First-principles data

Molybdenum at an interstitial site in monoclinic hafnium oxide [P2_1/c] (charge -3, spin 1/2, about C1 symmetry, nucleus: O with 4 Hf at 2.11 to 2.25 Å, 3.63 Å from the atom with the most spin) was studied in HSE06 hybrid DFT (remark: this charge is never the stable one), where its oxygen-17 hyperfine interaction tensor eigenvalue closest to zero equals -6.46 MHz, its intermediate-magnitude principal value of the ¹⁷O hyperfine tensor equals -6.61 MHz, its ¹⁷O principal hyperfine coupling constant (largest in magnitude) equals -14.1 MHz and its core correction A_1c to the ¹⁷O Fermi-contact hyperfine coupling equals 1.52 MHz.
Within HSE06 hybrid DFT, arsenic substituting for silicon neighboring arsenic substituting for silicon in quartz (silica) [P3_221] (charge +1, spin 1/2, about C1 symmetry, nucleus: O with 1 Si at 1.66 Å and 1 As at 1.68 Å, 4.41 Å from the atom with the most spin) (remark: this charge is never the stable one) is found to have an oxygen-17 hyperfine interaction tensor eigenvalue closest to zero of -3.82 MHz, an intermediate-magnitude principal value of the ¹⁷O hyperfine tensor of -3.96 MHz, a ¹⁷O principal hyperfine coupling constant (largest in magnitude) of -12.1 MHz and a core correction A_1c to the ¹⁷O Fermi-contact hyperfine coupling of 2.00 MHz.
Within HSE06 hybrid DFT, the aluminum vacancy neighboring the oxygen vacancy in theta-alumina (charge -2, spin 1/2, on the Al site with 4 O at a mean 1.77 Å and the O site with 3 Al at a mean 1.83 Å, about Cs symmetry, nucleus: O with 3 Al at 1.75 to 1.85 Å, 1.85 Å from the atom with the most spin, mean of 2 alike) is found to have an oxygen-17 hyperfine interaction tensor eigenvalue closest to zero of -32.8 MHz, an intermediate-magnitude principal value of the ¹⁷O hyperfine tensor of -32.9 MHz, a ¹⁷O principal hyperfine coupling constant (largest in magnitude) of -42.6 MHz and a core correction A_1c to the ¹⁷O Fermi-contact hyperfine coupling of 1.82 MHz.